Compound & Space group & System & Functional & Remark & Surface energy per unit area [J m-2] \\
\hline
(100)-oriented Zr6MoAg surface & C2/m, monoclinic & 7.0 Å film & BEEF-vdW & doubtful: it includes the strain energy of another functional's geometry & 1.67 \\
(010)-oriented ordered Sc0.5In0.5N surface & Pmc2_1, orthorhombic & 18.3 Å film & PET-OMAD-S (machine-learned potential) & - & 1.37 \\
(110)-oriented TiTaWAl surface & P4mm, tetragonal & 4.6 Å film & DFT (LDA) & doubtful: it includes the strain energy of another functional's geometry & 2.51 \\
PbSnPo2 & R-3m & (11-20) surface, 9.2 Å film & HISS & doubtful: it includes the strain energy of another functional's geometry & 0.19 \\
(110)-oriented MnRuCoSn surface & F-43m, cubic & 4.3 Å film & N12 & doubtful: it includes the strain energy of another functional's geometry & 1.89 \\
(11-20)-oriented CdS surface & R3m, rhombohedral & 4.1 Å film & DFT (LDA) & doubtful: it includes the strain energy of another functional's geometry & 0.42 \\
YScO2 & R-3m & (10-10) surface, 10.2 Å film & r²SCAN+D3(BJ)-ATM & doubtful: it includes the strain energy of another functional's geometry & 1.28 \\
BiPO4 & Cmcm & (100) surface, 3.5 Å film & HSEsol & doubtful: it includes the strain energy of another functional's geometry & 0.43 \\
(100)-oriented V2MnPd8 surface & C2/m, monoclinic & 13.2 Å film & hybrid DFT (HSE06) & doubtful: it includes the strain energy of another functional's geometry & 1.65 \\
(100)-oriented YNiSiN surface & P4/nmm, tetragonal & 3.6 Å film & DFT (r2SCAN) & - & 1.65 \\
(110)-oriented Ca2LaRh surface & Cmcm, orthorhombic & 11.2 Å film & vdW-DF3-opt1 & doubtful: it includes the strain energy of another functional's geometry & 0.93 \\
(110)-oriented CaMgGa2 surface & Fm-3m, cubic & 9.8 Å film & PET-OMAD-S (machine-learned potential) & - & 0.58 \\
CsYbI3 & Pnma & (001) surface, 12.5 Å film & DFT (r2SCAN) & - & 0.20 \\
(110)-oriented CaAuZn3 surface & Cmcm, orthorhombic & 20.5 Å film & DFT (LDA) & doubtful: it includes the strain energy of another functional's geometry & 1.24 \\
(010)-oriented TiIr2 surface & Cmmm, orthorhombic & 11.8 Å film & TM & - & 3.43 \\
(101)-oriented WGe2 surface & I4/mmm, tetragonal & 12.3 Å film & DFT (PBEsol) & - & 1.70 \\
(001)-oriented TaNb2W8 surface & C2/m, monoclinic & 6.9 Å film & hybrid DFT (HSE06) & doubtful: it includes the strain energy of another functional's geometry & 3.84 \\
(110)-oriented LiYS2 surface & I4_1/amd, tetragonal & 9.5 Å film & DFT (PBEsol) & - & 0.98 \\
YRuZn2 & I4/mmm & (100) surface, 8.0 Å film & OFR2 & doubtful: it includes the strain energy of another functional's geometry & 1.43 \\
Cr2O3 & Immm & (010) surface, 3.9 Å film & DFT (r2SCAN) & not the ground state & 1.19 \\
LiAlSe2 & I-42d & (110) surface, 10.3 Å film & DFT (LDA) & - & 0.62 \\
LiRuO3 & R-3c & (11-20) surface, 7.6 Å film & hybrid DFT (HSE06) & doubtful: it includes the strain energy of another functional's geometry & 0.73 \\
(100)-oriented SrGeOSe2 surface & P2_12_12_1, orthorhombic & 4.6 Å film & HISS & doubtful: it includes the strain energy of another functional's geometry & 0.35 \\
(010)-oriented MgAuBiTe3 surface & P2_1/m, monoclinic & 8.8 Å film & HSE12s & doubtful: it includes the strain energy of another functional's geometry & 0.00 \\